Calculated properties

formula, space group, case, functional, IP [eV], experiment
Zn₃Mn₃O₈ (001), C2/m, "outermost layer Mn, subsurface Zn, from the bulk band edges", DFT-HSE06, 2.81, -
Ba₂Cd₂Sb₃ (001), C2/m, "outermost layer Ba, subsurface Sb, from the bulk band edges", DFT-HSE06, 3.28, -
LaGaTeO6, P-31c, "(10-10) surface, ending in Ga (out of GaTe) over half a plane of O, half a plane of O, Te (out of GaTe) and La2O4, from the bulk band edges", DFT-HSE06, 8.06, -
SrCrP2O7, P21/c, "(001) surface, ending in O over Sr, from the bulk band edges", DFT-HSE06, 5.45, -
lead sesquioxide (Pb₂O₃), R3̄, "(0001) surface, outermost layer Pb, subsurface 3 O, from the bulk band edges", DFT-r2SCAN, 5.10, -
Ag(AsF₆)₂ (100), P1̄, "outermost layer F, subsurface 2 F, from the bulk band edges", r²SCAN+rVV10, 10.12, -
zircon-type scandium vanadate (100), I4₁/amd, "outermost layer O, subsurface ScVO₂, from the bulk band edges", DFT-r2SCAN, 8.21, -
indium(I) tetrafluoroborate (InBF₄), Pnma, "(100) surface, outermost layer F (out of BF), subsurface B (out of BF) and 2 F, from the bulk band edges", DFT-HSE06, 8.12, -
Cu₂MgSiSeS₃ (111), Cm, "outermost layer Cu, subsurface S, from the bulk band edges", DFT-r2SCAN, 5.31, -
Nb₂O₂F₃ (110), C2/c, "outermost layer F, subsurface F, Nb and O, from the bulk band edges", DFT-r2SCAN, 4.73, -
galena (PbS), Fm-3m, "(111) surface, ending in half a plane of Pb over S, from the bulk band edges", DFT-HSE06, 3.94, PbS (Fm-3m): ionisation energy = 5 eV (photoemission threshold)
PtP₂O₆F₂ (0001), P3̄, "outermost layer F, subsurface P, from the bulk band edges", DFT-HSE06, 9.04, -
Ba₂VS₄ (001), P2₁/m, "outermost layer Ba, subsurface S, from the bulk band edges", r²SCAN+rVV10, 2.89, -
CaZnFe(AsO₄)₂(O₂), P1̄, "(112) surface, outermost layer a half-occupied layer of Ca, subsurface O, from the bulk band edges", r²SCAN+U, 8.00, -
Ca₂Hf₃O₈ (110), C2/m, "outermost layer O, subsurface O and Ca, from the bulk band edges", DFT-r2SCAN, 6.63, -
ZnSeO4·H2O, C2/c, "(111) surface, ending in H over H, O, O and O, from the bulk band edges", DFT-r2SCAN, 7.92, -
AsPO₄ (100), Pnma, "outermost layer O (out of PO), subsurface P (out of PO) and 2 O, from the bulk band edges", r²SCAN+rVV10, 9.66, -
IrGa₃ (111), P4₂/mnm, "outermost layer a half-occupied layer of Ga, subsurface Ga, from the bulk band edges", DFT-HSE06, 4.58, -
ZnMnSi₂O₆ (100), C2/c, "outermost layer O, subsurface O, Si, a half-occupied layer of O and ZnMn, from the bulk band edges", r²SCAN+U, 7.20, -
AgCu2PSe4, I-42m, "(110) surface, ending in Se over 2 Cu, from the bulk band edges", DFT-r2SCAN, 5.68, -
ZnMoTeO₆ (013), P2₁2₁2, "outermost layer a half-occupied layer of O, subsurface a half-occupied layer of Te, O (out of ZnO₂), a half-occupied layer of O, Mo, O, O, a half-occupied layer of O, ZnO (out of ZnO₂), a half-occupied layer of Te, ZnO₂, a half-occupied layer of O and Mo, from the bulk band edges", r²SCAN+rVV10, 7.07, -
V2O5, C2/m, "(311) surface, ending in half a plane of O over V, half a plane of O and O, from the bulk band edges", r²SCAN+rVV10, 8.53, -
γ-lithium thiophosphate (010), -, "outermost layer Li₂S₂, subsurface PS, from the bulk band edges", DFT-HSE06, 6.76, -
lead titanate (PbTiO₃), P2₁/m, "(001) surface, outermost layer O, subsurface O and Pb, from the bulk band edges", DFT-HSE06, 5.83, PbTiO3 (P4mm): ionisation energy = 6.9 eV (valence band maximum relative to vacuum)